Calculated properties

Within r²SCAN, Si (silicon) (Fd3̄m) ((111) biaxial tension, equal in-plane strains, zero out-of-plane normal stress) (remark: on a k-mesh that may miss the band edges) is found to have a calculated band-gap energy under 10% equibiaxial strain of 0.00 eV, a calculated band-gap energy under 12% equibiaxial strain of 0.00 eV, a calculated band-gap energy under 14% equibiaxial strain of 0.00 eV, a calculated band-gap energy under 16% equibiaxial strain of 0.00 eV, a calculated band-gap energy under 18% equibiaxial strain of 0.00 eV and a calculated band-gap energy under 20% equibiaxial strain of 0.00 eV.
Within r²SCAN+rVV10, polar orthorhombic (Pca21) ZrO₂ with Nb on 12.5% of the cation sites and N on 6.25% of the anion sites (all stresses relaxed to zero, one SQS model Zr₂₈Nb₄O₆₀N₄, homogeneous (not domain-wall) switching with polar and spacer layers swapped) (remark: not checked against measurements) is found to have a polarization reversal barrier of 60.6 meV per formula unit, an energy of the switched state relative to the initial state, with the dopant sites unchanged of 30.9 meV per formula unit and a ½ΔP on switching, c-axis component of 56.2 μC/cm2.
the isolated neutral Se–Pd diatomic system (for the lowest-energy unrestricted determinant found) was studied in scalar-relativistic r²SCAN (remark: spin-contaminated, so the true ground state's may differ), where its twice the total spin projection (2S_z) at 0.3 Å equals 0.00.
Within transition-state theory on rev-vdW-DF2//r²SCAN+rVV10, the reaction O-H* + Hf(NMe2)4 → O-Hf(NMe2)3* + HNMe2 (Hf(NMe2)4 = tetrakis(dimethylamido)hafnium) at a full inhibitor layer of (dimethylamino)trimethylsilane (bound by SiMe3(NMe2) + H* → SiC3H9* + C2H7N; 2.5 per nm²) on disordered RuO₂ layer on Ru(0001), with 3.8 OH per nm² (a model of ruthenium's native oxide) (1.57 nm² surface unit cell, gas-phase pressure of 10 Pa) (remark: not checked against measurements; a surface atom is drawn up, over an unknown barrier; from a constrained structure, not a true saddle; its electronic state is in doubt; one patch of a glass that a learned potential made; the top may be a constrained point on the way into the layer; with estimated vibrations) is found to have an Arrhenius activation energy of the reaction from the adsorbed state at 250 °C of 1.26 eV, a log10 of the rate constant from the adsorbed state in s⁻¹ at 250 °C of -2.2, a log10 of the rate constant of the reverse reaction in s⁻¹ at 250 °C of 1.0 and a log10 of the reaction probability at 250 °C of -16.5.
The (V_O–Si_Al) defect complex in alpha-alumina (R3̄c) (charge -2, spin 1/2, about C1 symmetry, nucleus: O with 4 Al at 1.85 to 1.97 Å, 2.96 Å from the atom with the most spin) was studied in HSE, where its isotropic part of the ¹⁷O hyperfine tensor equals -33.4 MHz, its uniaxial hyperfine constant b of the oxygen-17 nucleus (A∥ = a + 2b) equals -3.13 MHz, its ¹⁷O quadrupole coupling constant equals 1.89 MHz, its η equals 0.55, its Voronoi spin population of the atom equals 0.033 electrons and its s contribution to the site's PAW-sphere spin magnetisation equals 0.004 electrons.
A Nᵢ center in 2H-molybdenum diselenide was studied in DD-RSH-CAM (remark: a lower state may be missing; this method missed its lab check), where its acceptor ionization energy (0/1−) equals 0.67 eV and its acceptor level (0/1−) below Ec equals 0.71 eV.
Methoxo(methyl)bis(methylcyclopentadienyl)hafnium adsorbed on bare TiN(100) (1.16 nm² cell) was studied in optB88-vdW//r²SCAN+rVV10 (remark: not checked against measurements), where its molecular ΔE_ads (negative for binding) equals -1.34 eV.
A C atom (bonded to H and 2 C, and to Ni of the surface; one of 2 alike) of intact adsorbed thiophene on clean NiAl(110) (adsorbed at a surface density of 1.08 × 10¹⁴ per cm²) was studied in r²SCAN ΔSCF on r²SCAN+rVV10 geometries (remark: not checked against measurements), where its core-level C 1s binding-energy shift (relative to C bonded to H and 2 C in gaseous thiophene, after adding the adsorbate-free surface's work function) equals -1.23 eV, its initial-state part of the C 1s shift (relative to C bonded to H and 2 C in gaseous thiophene, after adding the adsorbate-free surface's work function) equals 1.86 eV and its final-state (screening) part of the C 1s shift (relative to C bonded to H and 2 C in gaseous thiophene, after adding the adsorbate-free surface's work function) equals -3.09 eV.
an α-PbO₂-type (TiO₂)_8 cell with 5 Ti → Ge (single SQS, relaxed to zero stress) was studied in LDA (remark: the same calculation in r2SCAN+rVV10 missed its lab check; these methods wrongly put other TiO2 phases below rutile; the α-PbO2-type cell's phonons weren't tested), where its energy relative to rutile equals 4.9 meV per formula unit.
An O atom (bonded to 2 In and 1 Ga at 1.95 to 2.25 Å) in amorphous In-Ga mixed oxide with a molar In-to-Ga ratio of 2:1 (defect-free, melt-quenched sample 2) was studied in LAK on r²SCAN geometries (remark: such values missed their lab check; a learned potential made the glass), where its ¹⁷O quadrupolar coupling constant C_Q equals -5.44 MHz.
The reaction [C4H9O3P]H* + Hf(NMe2)4 → [C4H9O3P]Hf(NMe2)3* + HNMe2 (Hf(NMe2)4 = tetrakis(dimethylamido)hafnium) at a full inhibitor layer of butylphosphonic acid (bound by BuPO3H2 + OH* → PC4H10O3* + H2O; 0.7 per nm²) on methylated amorphous SiO2 (a model of SiOCH), with 2.8 Si-CH3 and 1.4 OH per nm² (1.45 nm² cell) was studied in ωB97M-V//r²SCAN+rVV10 (remark: not checked against measurements; from a constrained structure, not a true saddle; one patch of a glass that a learned potential made; the slab may have a lower form), where its ΔETS (vs. separated reactants) equals -1.03 eV.
The reaction Si-H + HF → Si-F + H2 of one molecule with one Si-H bond in hydrogenated a-Si containing 10 atomic percent hydrogen (represented by H₁₂Si₁₀₈) (at one representative 1.5 Å bond, attacked Si with bond lengths Si–H 1.50 Å and Si–Si 2.30, 2.30 and 2.36 Å, leaving H bonded to 1 Si) was studied in PBE0-D3(BJ) on r²SCAN+rVV10 geometries (remark: barely checked against measurements; a learned potential made the glass; probably about 0.2 eV too low, to judge by coupled cluster on molecules), where its barrier to reaction from the molecule's energetically most favourable state beside the bond equals 1.71 eV.
A Sb_Te center in α-germanium telluride (R3m) (atoms exchanged with reservoirs of the pure elements) was studied in rev-vdW-DF2 with HSE06 band edges (remark: not checked against measurements), where its formation energy (EF = Eg/2) equals 0.35 eV and its ground-state defect charge for EF − EV = Eg/2 equals -1 e.
A recoiling Si atom in Si3N4 (β-Si3N4 structure, bonded to 4 N, 182-atom cell at 0 K, kicked about 3° off the line of one of its bonds, away from that neighbour, 68° from pointing at a bonded neighbour, 87° from the c axis, on a line that passes 1.4 Å from the N atom 4.8 Å ahead) was studied in r²SCAN molecular dynamics (remark: not checked against measurements), where its minimum recoil energy to leave any persistent lattice defect equals 37.4 eV and its displacement threshold Td for generating any Frenkel pair equals 37.4 eV.
Within rev-vdW-DF2, H out-diffusion at the Ru(101̄0) surface (1.4 H atoms/nm², from the lowest-energy site at a depth of 2.15–4.3 Å to the lowest-energy site within 2.15 Å below the surface) is found to have an overall electronic energy barrier (w/o ZPVE) of 0.71 eV, a zero-point energy (ZPE) contribution to the activation barrier of 0.05 eV and an attempt frequency ν0 (T = 300 °C) of 8.7e+12 s⁻¹.
Within r²SCAN, an O atom (bonded to 1 In, 1 Ga and 2 Zn; 4.00 Å from the defect) at interstitial H (charge -1; as a hydroxyl; nearest metals Zn at 2.5 Å, Ga at 2.6 Å, Zn at 2.6 Å, Ga at 2.8 Å and In at 2.8 Å) in a-InGaZnO₄ obtained at a quenching rate of 270 K ps⁻¹ (remark: such values missed their lab check; a learned potential made the glass; it may ionize in a larger cell; metals trap two of the electrons, and in HSE06 such forms are almost never as stable as charge +1) is found to have a ¹⁷O quadrupolar coupling constant C_Q of 2.54 MHz and a quadrupole asymmetry parameter η of 0.54.
Within r²SCAN, an O atom (of a hydroxyl; neighbours Ga at 1.89 Å (which has 4 O), Ga at 2.00 Å (5 O); H at 0.973 Å; 0.97 Å from the defect) at an O vacancy holding two H (charge +2; as one H on metal and a hydroxyl; the missing O was bonded to 4 Ga; nearest metals Ga at 1.8 Å, Ga at 2.0 Å, Ga at 2.2 Å, Ga at 2.2 Å and Ga at 3.3 Å) in amorphous In-Ga mixed oxide with a molar In-to-Ga ratio of 1:2 (remark: not checked against measurements; a learned potential made the glass; without the cell's charged background, about 0.2 eV higher per unit of positive charge; with the core hole its sign may differ) is found to have an initial-state O 1s binding energy relative to the average for oxygen in the defect-free film of 1.10 eV and an initial-state ΔBE(O 1s) vs. the same atom without the defect of 1.42 eV.
Within r²SCAN, Hf₀.₅Zr₀.₅O₂ (Pca2₁) doped with Ti at 6.25% of the cation sublattice ((001)-oriented film at 0% epitaxial strain, biaxial, one Hf₁₅Zr₁₅Ti₂O₆₄ special quasirandom structure, uniform switching through the t-phase) (remark: not checked against measurements) is found to have a polarization reversal barrier of 56.1 meV per formula unit, an energy of the switched state relative to the initial state, with the dopant sites unchanged of 2.6 meV per formula unit and a ½ΔP on switching, c-axis component of 50.5 μC/cm2.
Within r²SCAN-D4//ωB97X-D3(BJ), the gas-phase ion-pair formation e⁻ + C2HF3 → C2F3⁺ + H⁻ + e⁻ (parent molecule: trifluoroethylene) (remark: not checked against measurements; a ground state's spin is unsure) is found to have a thermodynamic energy threshold E_thr at 0 K of 13.82 eV.
Within HSE, Bi on Pb's site in tetragonal PbTiO3 (P4mm) (remark: a further charge may be stable; this method missed its lab check) is found to have a maximum stable charge state, q_max of 1 e and a lowest thermodynamically stable charge state of 0.00 e.
The reaction SiH4(g) → SiH3* + H* (dissociative adsorption) at the two atoms of one dimer (bare Si and bare Si) on clean Si(001)-(2×1) with one subsurface Sn atom just below the reaction site (lateral cell area of 2.36 nm²) was studied in transition-state theory on RPBE//r²SCAN+rVV10 (remark: r2SCAN+rVV10 missed its lab check on barriers), where its log10(rate/s⁻¹) per free site from the gas at 1 Torr, 400 °C equals -0.1, its log10(rate/s⁻¹) per free site from the gas at 1 Torr, 600 °C equals 0.6, its log10(rate/s⁻¹) per free site from the gas at 1 Torr, 800 °C equals 1.1 and its log10(rate/s⁻¹) per free site from the gas at 1 Torr, 1000 °C equals 1.5.
gaseous TaH(CH3)3Cl was studied in ωB97X-D3(BJ), where its dipole moment μ equals 1.07 D.
C (Fd-3m) (under a constant hydrostatic tension of 2 GPa, in shear on (111) along [11-2], other stresses relaxed, stress and strain counted from the hydrostatic state) was studied in GGA-PBEsol, where its Cauchy shear stress τ under 1.4% shear deformation equals 6.83 GPa, its Cauchy shear stress τ under 3.5% shear deformation equals 16.7 GPa, its Cauchy shear stress τ under 7% shear deformation equals 32.2 GPa, its Cauchy shear stress τ under 10.5% shear deformation equals 46.4 GPa, its Cauchy shear stress τ under 14% shear deformation equals 58.9 GPa and its Cauchy shear stress τ under 17.5% shear deformation equals 69.8 GPa.
Within scalar-relativistic r²SCAN, an isolated pair of neutral Rb and I atoms (lowest electronic state found, spin-unrestricted) is found to have a twice the total spin projection (2S_z) at 2.2 Å of 0.00, a twice the total spin projection (2S_z) at 2.4 Å of 0.00 and a twice the total spin projection (2S_z) at 2.6 Å of 0.00.
Within transition-state theory on optB88-vdW//r²SCAN+rVV10, the reaction Ru(tmm)(CO)3 → Ru(tmm)(CO)2* + CO (Ru(tmm)(CO)3 = tricarbonyl(trimethylenemethane)ruthenium) at a full inhibitor layer of ethanol (bound by EtOH + OH* → C2H5O* + H2O; 5.9 per nm²), less one molecule per cell, on amorphous HfO₂ surface with an OH density of 6.7 nm⁻² (1.19 nm² surface unit cell, gas-phase pressure of 10 Pa) (remark: not checked against measurements; one patch of a glass that a learned potential made; with estimated vibrations) is found to have an Arrhenius activation energy of the reaction from the adsorbed state at 250 °C of 2.27 eV, a log10 of the rate constant from the adsorbed state in s⁻¹ at 250 °C of -8.7, a log10 of the rate constant of the reverse reaction in s⁻¹ at 250 °C of 11.4, an Ea,des of the gaseous product at 250 °C (Arrhenius) of 0.42 eV, a log10 of the desorption rate constant of the gaseous product in s⁻¹ at 250 °C of 9.8 and a log10 of the reaction probability at 250 °C of -21.0.
the gas-phase dissociative ionization e⁻ + BMe2(NH2) → BMe(NH2)⁺ + CH3 + 2 e⁻ was studied in ωB97M-V//ωB97X-D3(BJ) (remark: not checked against measurements), where its thermodynamic energy threshold E_thr at 0 K equals 10.43 eV.
Within r²SCAN+rVV10, the reaction MoCl5 → MoCl4* + Cl* on OH-covered Cu₂O(100) (5.6 bridging OH per nm²), a model for native Cu oxide (slab cell with a surface area of 1.43 nm²) is found to have a Bader charge on the reacting Cu atom in the transition state of 0.66 e, a Bader charge on the reacting O atom in the transition state of -1.19 e, a Bader charge on the reacting Mo atom in the transition state of 1.93 e and a Bader charge on the reacting Cl atom in the transition state of -0.72 e.
Within LDA, Fe-doped antipolar orthorhombic Pbca ZrO₂ with 12.5% Fe on the cation sites and 3.12% charge-compensating O vacancies on the O sites (zero pressure, one Zr₂₈Fe₄O₆₂ SQS) (remark: not checked against measurements) is found to have an energy difference from the polar Pca2_1 phase, E − E(Pca2_1) of 6.8 meV per formula unit.
Within r²SCAN+rVV10, the reaction Si-N + NH3 → Si-NH2 + H-N of one molecule with one Si-N bond in Si₂N₂O in the amorphous state (at one 1.87 Å bond picked for a low product, with the attacked Si bonded to 1 O and 3 N, and the leaving N to 3 Si at angles of 89° and 153° to the bond, in the product) (remark: a learned potential made the glass) is found to have a leaving-group distance d(Si–N_lg) at the attacked Si of 3.12 Å, a distance between the attacked Si and the N of the molecule of 1.70 Å, a distance of the transferred hydrogen atom from the molecule's nitrogen atom of 3.43 Å and a distance between the leaving N and the transferred H of 1.02 Å.
rutile TiO2 with 1 Zr for Ti in 8 formula units ((110) film clamped to the lattice of MoO2, space group Cm) was studied in r²SCAN+rVV10 (remark: not checked against measurements; for one orientation of the dopants), where its strain energy referenced to the fully relaxed, stress-free cell equals 234.3 meV per formula unit, its mean of the two in-plane principal stresses (tension taken as positive) equals -14.0 GPa, its in-plane film strain due to the basal lattice mismatch (positive if tensile) equals 4.81 % and its in-plane film strain due to the mismatch in c (positive if tensile) equals -7.07 %.
Within LDA, anatase TiO₂:Be,H (1 Be replacing Ti, 2 interstitial H, 8-formula-unit cell) (most favorable arrangement found, P1 symmetry, no external stress, a ≤ b in the ideal anatase frame) (remark: not checked against measurements; includes local shifts around the defects) is found to have a mean Ti polar displacement along the a axis of 0.049 Å, a polar displacement parallel to b averaged over titanium sites of 0.001 Å, a mean Ti polar displacement ⟨uc⟩ of 0.051 Å and an ionic polarization calculated from formal charges of 12.8 μC/cm2.
Within transition-state theory on HSE06-D3(BJ)//r²SCAN+rVV10, the etch step (*Si)2(*SiCl)GeCl + HCl(g) → (*Si)2GeCl2 + *SiHCl (HCl breaking the Ge-Si dimer bond) on Si₀.₅Ge₀.₅(100)-2×1 capped with one Cl per dimer atom (starting geometry around one Ge atom: Ge-Cl bond of 2.16 Å, Ge-Si bonds of 2.40, 2.41 and 2.46 Å, in a cell of 1.22 nm²) (remark: r2SCAN+rVV10 missed its lab check on barriers; one random arrangement of the alloy) is found to have a log10(rate/s⁻¹) per free site, from the gas at 1 Torr and 25 °C of -25.0, a log10(rate/s⁻¹) per free site, from the gas at 1 Torr and 250 °C of -13.1, a log10(rate/s⁻¹) per free site, from the gas at 1 Torr and 600 °C of -6.7, a log10 of the rate constant (s⁻¹) from the adsorbed state at 25 °C of -18.7 and a log10 of the rate constant (s⁻¹) from the adsorbed state at 250 °C of -5.8.